- ordered Hf₀.₅Zr₀.₅O₂ [Pc, #7], N-Ga pair (N_O–Ga_Hf), alloy with ordered site occupancies, energetically preferred defect structure taken separately for each charge: r2SCAN (remark: not checked against measurements) relaxation volume (charge -2, Fermi level at the valence band top) 2.9 Å³, relaxation volume (charge -2, Fermi level at the conduction band bottom) -1.3 Å³, slope of the formation energy with tensile biaxial strain in the (001) plane (charge -2, Fermi level at the valence band top) -6 meV/%, slope of the formation energy with tensile strain under uniaxial stress along [100] (charge -2, Fermi level at the valence band top) 37 meV/%
- amorphous gallium zinc oxide with an atomic Ga:Zn ratio of 1:5, O atom (bonded to 4 Zn; 3.61 Å from the defect) at an O vacancy with one H 2.5 Å away (charge -1; as H on metal; the missing O was bonded to 1 Ga and 3 Zn; the metals nearest to the vacant site are Ga at 1.6 Å, Zn at 1.6 Å, Zn at 1.7 Å, Zn at 2.5 Å and Ga at 3.2 Å): LAK on r2SCAN geometries (remark: such values missed their lab check; a learned potential made the glass; metals trap two of the electrons, and in HSE06 such forms are almost never as stable as charge +1) quadrupole coupling C_Q of ¹⁷O 2.21 MHz